## TaBiCaBaO<sub>6</sub> (R3)
SOGGA11 results
remark: doubtful: it includes the strain energy of another functional's geometry
formation energy per atom: -2.13 eV/atom

## hafnium germanate (C2/m)
DFT-PBEsol results
elastic-constant Debye temperature T<sub>D</sub>: 318.3 K

## BaMg<sub>3</sub>Se<sub>4</sub> (barium magnesium selenide) (P6<sub>3</sub>/mmc)
DFT (LDA) results
calculated E<sub>gap</sub>: 1.42 eV

## V<sub>3</sub>Cr intermetallic (Fm-3m)
DFT-r2SCAN results
density ρ: 6.703 g/cm³
⟨d<sub>NN</sub>⟩: 2.545 angstrom
lattice constant a: 5.877 angstrom
average of the 8 shortest interatomic distances from the Cr site: 2.545 angstrom

## SnZn4SSe4 (R3m)
DFT-PBEsol results
remark: without LO-TO splitting
highest phonon wavenumber at q = 0 (without LO–TO splitting): 287 1/cm

## Al<sub>2</sub>NP (Pmn2<sub>1</sub>)
TPSS results
formation energy per atom: -0.80 eV/atom

## NbIrCo2 (P4/mmm), -0.8% biaxial strain in the (110) plane
DFT-r2SCAN results
volume per atom: 12.7 Å^3/atom

## Mg4LaAg (P4/mmm), on the lattice of Mg4ScAg
SCAN results
average DOS within approximately ±0.2 eV of the Fermi level: 0.513 states/eV per atom